| formula | space group | method | remark | result |
|---|---|---|---|---|
| keithconnite (Pd20Te7) | - | DFT (r2SCAN) | - | middle principal plasma frequency normalised by the highest 0.82; integrated solar absorptance A_sol of an optically flat surface 43 %; visible light transmittance of a film 10 nm thick 28 %; localised surface plasmon Q factor (−ε1/ε2) for 800 nm light 0.154; R(800 nm) 59 %; reflectance difference between polarizations at 800 nm 2 points |
| Dy2V2O7 | Fd-3m, No. 227 | DFT (r2SCAN) | only rough, in a semimetal | middle principal plasma frequency normalised by the highest 1 |
| La3ZnCl3 | Pm-3m, No. 221 | DFT (r2SCAN) | only rough, in a semimetal | middle principal plasma frequency normalised by the highest 1 |
| Nb2CuAl3 | R-3m, No. 166 | DFT (r2SCAN) | - | middle principal plasma frequency normalised by the highest 0.89; integrated solar absorptance A_sol of an optically flat surface 44 %; visible light transmittance of a film 10 nm thick 20 %; localised surface plasmon Q factor (−ε1/ε2) for 633 nm light 0.00; R(633 nm) 54 %; reflectance difference between polarizations at 633 nm 5 points |
| Ta2Cr2C3 | R-3m, No. 166 | DFT (r2SCAN) | - | middle principal plasma frequency normalised by the highest 1; integrated solar absorptance A_sol of an optically flat surface 40 %; visible light transmittance of a film 10 nm thick 19 %; localised surface plasmon Q factor (−ε1/ε2) for 633 nm light 0.26; R(633 nm) 68 %; reflectance difference between polarizations at 633 nm 2 points |
| Zr2GeTe | P63/mmc, No. 194 | DFT (r2SCAN) | - | middle principal plasma frequency normalised by the highest 1; integrated solar absorptance A_sol of an optically flat surface 50 %; visible light transmittance of a film 10 nm thick 29 %; localised surface plasmon Q factor (−ε1/ε2) for 633 nm light 0.00; R(633 nm) 42 %; reflectance difference between polarizations at 633 nm 11 points |
| SrIrIn2 | Cmcm, No. 63 | r2SCAN+rVV10 | - | middle principal plasma frequency normalised by the highest 0.97; integrated solar absorptance A_sol of an optically flat surface 43 %; visible light transmittance of a film 10 nm thick 35 %; localised surface plasmon Q factor (−ε1/ε2) for 633 nm light 0.32; R(633 nm) 55 %; reflectance difference between polarizations at 633 nm 25 points |
| L12 trinickel silicide | - | r2SCAN+rVV10 | - | middle principal plasma frequency normalised by the highest 1; integrated solar absorptance A_sol of an optically flat surface 34 %; visible light transmittance of a film 10 nm thick 16 %; localised surface plasmon Q factor (−ε1/ε2) for 633 nm light 0.43; R(633 nm) 69 %; reflectance difference between polarizations at 633 nm 0 points |